Calculated properties

According to MACE-MPA-0 (machine-learned potential), a neutral Sb monovacancy (V_Sb) (next to 3 Al and 1 Ga) in AlGaSb2 (#160) (28-atom cell, from the pure elements) has an E_f of 2.88 eV.

According to PBEsol, a neutral C vacancy (site 2 of 3) in a sheet of Pb3Si2C3 (32-atom cell, from the pure elements) (remark: doubtful: it includes the strain energy of another functional's geometry) has an E_f of -1.97 eV.

According to PBE, neutral antisite P on the Al sublattice (P_Al) in AlInPSb (#156) (36-atom cell, from the pure elements) (remark: doubtful: it includes the strain energy of another functional's geometry) has an E_f of 1.92 eV.

At the PBE level, a neutral Si vacancy in sillimanite (Al2SiO5) (Pnma) (32-atom cell, from the pure elements) shows an E_f of 14.60 eV.

At the MACE-MPA-0 (machine-learned potential) level, a neutral Sb vacancy in Ga4P2AsSb (I-4) (32-atom cell, from the pure elements) shows an E_f of 2.49 eV.

According to PBEsol, a neutral Ga-on-In antisite in AuInGa (F-43m) (24-atom cell, from the pure elements) has an E_f of -0.04 eV.

According to PBE, a neutral Sc monovacancy (V_Sc) (site 1 of 3) in Sc3YO6 (#146) (40-atom cell, from the pure elements) has an E_f of 13.01 eV.

According to PBE, a neutral C monovacancy (V_C) (site 2 of 3) in Ge2Si7C3 (#8) (36-atom cell, from the pure elements) has an E_f of 0.33 eV.

At the PET-OMAD-S (machine-learned potential) level, a neutral Ge monovacancy (V_Ge) (site 2 of 3) in GeSi3 (#1) (24-atom cell, Si-rich) (remark: doubtful: the cell, or its vacuum, may be too small for this result) shows an E_f of 2.80 eV.

At the WC level, the neutral Ge self-interstitial (Ge_i) in Sn2GeSiO8 (#5) (24-atom cell, from the pure elements) (remark: doubtful: it includes the strain energy of another functional's geometry) shows an E_f of 0.83 eV.

At the PET-OMat-S (machine-learned potential) level, neutral antisite Mg on the Ca sublattice (Mg_Ca) in hexagonal Laves phase Mg2Ca (36-atom cell, Mg-rich) shows an E_f of 0.18 eV.

According to MACE-MPA-0+D3(BJ) (machine-learned potential), a neutral Al monovacancy (V_Al) (next to 1 As, 2 P and 1 Sb) in Al5PAs3Sb (#1) (30-atom cell, from the pure elements) has an E_f of 2.73 eV.

According to MACE-MPA-0 (machine-learned potential), a neutral Ge monovacancy (V_Ge) (4-fold site) in cubic spinel germanium nitride (28-atom cell, Ge-rich) has an E_f of 5.67 eV.

At the MACE-MPA-0 (machine-learned potential) level, a neutral Pt monovacancy (V_Pt) in PtTiSe4 (#164) (24-atom cell, from the pure elements) (remark: doubtful: it includes the strain energy of another functional's geometry) shows an E_f of 2.79 eV.

According to MACE-MPA-0 (machine-learned potential), a neutral Sb monovacancy (V_Sb) in Ge2SbGaTe5 (#156) (36-atom cell, from the pure elements) (remark: doubtful: it includes the strain energy of another functional's geometry) has an E_f of 0.71 eV.

According to PET-OMAD-S (machine-learned potential), a neutral Al monovacancy (V_Al) in Al2Hf5C3 (#166) (30-atom cell, from the pure elements) has an E_f of 2.26 eV.